Simulation summary

WRuIr2O8 (Cmm2, orthorhombic), neutral point defect H_{i}, 24-site supercell; rSCAN; density of electronic states g(E) within roughly 0.4 eV on either side of the Fermi level: 0.406 states/eV per atom
ramsdellite titanium(IV) oxide; LDA; calculated largest spacing between adjacent energy levels near the Fermi level: 2.598 eV; calculated energy separation between the highest filled and lowest empty states: 2.598 eV [expt.: TiO2 (TiO2(B)): band gap = 3.0 eV (n-type)]
Sr2Mg6Sn3 (P31m, trigonal), neutral point defect Sn_{Sr}, 33-atom supercell, referenced to the pure elements; PBEsol; defect formation energy: 2.31 eV
MgCdSe2 (010) (Cm, monoclinic), 8.5 Å slab; HSE06; mean nearest-neighbour distance: 2.550 Å; distance between the top and bottom atomic planes of the slab: 6.836 Å; minimum distance between any two atoms: 2.505 Å
LiBi3O4At2 (110) (Amm2, orthorhombic), 7.9 Å slab; HSE06; calculated bandgap energy: 1.80 eV
ZrNi12 (C2/m, monoclinic), point defect Au_{Ni} (12-fold site), substitution level 1/24; PBEsol+DMFT; largest screened d-shell local moment in the paramagnetic phase: 0.309 μ_B; highest instantaneous on-site magnetic moment of the d electrons: 1.035 μ_B
A-type yttrium(III) oxide, point defect Mo_{Y}, substitution level 1/12; r2SCAN (remark: doubtful: two programs disagree under PBEsol); largest on-site spin moment: 2.421 μ_B
LaYBi2 (R-3m), (11-20) surface, 4.5 Å film; LDA; electron affinity: 3.73 eV